Calculated properties

[r2SCAN+D3(BJ)] CuAsSe2 (Pnma): electron effective mass = 0.31 m_0